Ga₄P₃N (Pm-3m, #221) by DFT (LDA) (remark: doubtful) -> DOS within ~0.2 eV of E_F 0.439 states/eV per atom
PbCuPt2O6 (Cmmm), on the lattice of PbPdPt2O6 by LAK -> DOS within ~0.2 eV of E_F 0.616 states/eV per atom, maximum local spin moment 0.000 Bohr magnetons
rhombohedral perovskite LaCuO₃ by BEEF-vdW -> DOS within ~0.2 eV of E_F 0.302 states/eV per atom
Sc-Ir-Zn compound Sc₃Ir₂Zn (P4/mmm, #123), in the unit cell of Sc₃Co₂Zn by DFT-PBEsol -> DOS within ~0.2 eV of E_F 0.361 states/eV per atom, polycrystalline shear modulus in the Voigt-Reuss-Hill approximation 84.00 GPa, aggregate Young's modulus Y (VRH) 218.2 GPa, c11 282.1 GPa, c12 140.5 GPa, c13 138.7 GPa